Simulation summary

We ran PBE0-D3(BJ)/SMD//B3LYP-D4 with no outer waters on the aqueous conversion of [In(C7H6N2)(H2O)5]³⁺ (octahedral, singlet, ligand bound by 1 ring N, protonated at ring N) to [In(C7H6N2)(H2O)6]³⁺ (pentagonal bipyramidal, singlet, ligand bound by 1 ring N, protonated at ring N) (balanced by liquid water; ligand, in any protonation state: benzimidazole) (remark: not checked against measurements) and found that its standard free energy change ΔG° at 25 °C is 26.5 kJ mol⁻¹.
We ran ωB97M-V/SMD//B3LYP-D4 with 12 explicit outer waters and a learned potential's vibrations on the aqueous conversion of [Cu(CH3O3S)(H2O)3] (tetrahedral, singlet, ligand bound by 1 sulfuryl O) to [Cu(CH3O3S)(H2O)2] (T-shaped, singlet, ligand bound by 1 sulfuryl O) (balanced by liquid water; ligand, in any protonation state: methanesulfonate) (remark: not checked against measurements; unsure by about 10 kJ/mol) and found that its standard free energy change ΔG° at 25 °C is 14.0 kJ mol⁻¹.
We ran LC-ωPBE-D3(BJ)/SMD//B3LYP-D4 with no outer waters on the aqueous conversion of [In(C4H5NO4)(H2O)3]⁺ (octahedral, singlet, ligand bound by 1 amine N and 2 carboxyl O) to [In(C4H5NO4)(H2O)4]⁺ (capped trigonal prismatic, singlet, ligand bound by 1 amine N and 2 carboxyl O) (balanced by liquid water; ligand, in any protonation state: L-aspartate) (remark: not checked against measurements) and found that its standard free energy change ΔG° at 25 °C is 20.4 kJ mol⁻¹.
We ran r2SCAN-D4/SMD//B3LYP-D4 with no outer waters on the aqueous conversion of [Ga(C6H4NO2)(H2O)4]²⁺ (octahedral, singlet, ligand bound by 1 carboxyl O and 1 ring N) to [Ga(C6H5NO2)(OH)(H2O)4]²⁺ (octahedral, singlet, ligand bound by 1 carboxyl O, protonated at ring N) (balanced by liquid water; ligand, in any protonation state: picolinate) (remark: not checked against measurements) and found that its standard free energy change ΔG° at 25 °C is 15.5 kJ mol⁻¹.
When the aqueous conversion of [In(C2H3O2)(H2O)5]²⁺ (octahedral, singlet, ligand bound by 1 carboxyl O) to [In(C2H3O2)(H2O)4]²⁺ (octahedral, singlet, ligand bound by 2 carboxyl O) (balanced by liquid water; ligand, in any protonation state: acetate) is calculated with LC-ωPBE-D3(BJ)/SMD//B3LYP-D4 with no outer waters (remark: not checked against measurements), the standard free energy change ΔG° at 25 °C is 9.0 kJ mol⁻¹.
We ran PBE0-D3(BJ)/SMD//B3LYP-D4 with no outer waters on the aqueous conversion of [MoO3(C2H3O2)(C2H4O2)]⁻ (distorted octahedral, singlet, ligand bound by 3 carboxyl O, protonated at carboxyl O) to [MoO2(C2H3O2)2(OH)(H2O)]⁻ (octahedral, singlet, ligand bound by 2 carboxyl O) (balanced by liquid water; ligand, in any protonation state: acetate) (remark: not checked against measurements) and found that its standard free energy change ΔG° at 25 °C is 11.6 kJ mol⁻¹.
We ran PBE0-D3(BJ)/SMD//B3LYP-D4 with no outer waters on the aqueous conversion of [CeF(OH)(H2O)6]²⁺ (square antiprismatic, singlet) to [CeF(OH)(H2O)5]²⁺ (capped trigonal prismatic, singlet) (water gained or lost referenced to the liquid) (remark: not checked against measurements) and found that its standard free energy change ΔG° at 25 °C is -4.4 kJ mol⁻¹.
When the aqueous conversion of [CuI(H2O)3] (distorted tetrahedral, singlet) to [CuI(H2O)2] (trigonal planar, singlet) (water gained or lost referenced to the liquid) is calculated with PBE0-D3(BJ)/SMD//B3LYP-D4 with no outer waters (remark: not checked against measurements), the standard free energy change ΔG° at 25 °C is -8.8 kJ mol⁻¹.